{"formula": "MgCdTeSe", "sg": "I212121, #24", "xc": "HSE", "calculated band gap [eV]": 2.2}
{"formula": "Hf4ZrSe10", "sg": "C2/m", "case": "sheet, 1 layer", "xc": "LAK", "electron affinity [eV]": 4.9}
{"formula": "GaAlAs2", "sg": "P3m1, #156", "case": "magnesium replacing aluminum (site 2 of 2), 1 in 8", "xc": "GGA-PBEsol", "lattice constant a [Å]": 4.004, "lattice constant c [Å]": 13.25, "mean distance from the doped site to its 4 nearest neighbours [Å]": 2.538, "change in volume per atom [%]": 0.845}
{"formula": "CsCaCl3 (cesium calcium chloride)", "sg": "Cmmm, #65", "case": "yttrium replacing calcium, under -1.5% of biaxial strain in the (110) plane (on the ordered crystal's own axes), 16.7% Y", "xc": "GGA-PBE", "lattice constant a [Å]": 7.613, "lattice constant b [Å]": 7.827, "lattice constant c [Å]": 5.383, "mean distance from the doped site to its 6 nearest neighbours [Å]": 2.702, "change in volume per atom [%]": 0.106}
{"formula": "matlockite-type bismuth chloride oxide", "case": "2D form, 2 layers", "xc": "HSE06@PBE", "electron affinity [eV]": 4.5}
{"formula": "ScGeSbTe4", "sg": "R3m", "xc": "RPBE", "remark": "doubtful: the gap is so narrow that the bands may be crossed or inverted", "calculated smallest direct gap [eV]": 0.243}
{"formula": "Sn2Ge2Se3S5", "case": "2D form", "xc": "PET-OMat-S (machine-learned potential)", "energy of mixing from SnGeSe4 and SnGeS4 as such sheets [meV/atom]": 0.550}
{"formula": "SnSi4C5", "sg": "R3m, #160", "xc": "GFN1-xTB (tight binding)", "elastic constant C13 [GPa]": 81.31, "elastic constant C33 [GPa]": 421.2, "elastic constant C44 [GPa]": 92.91}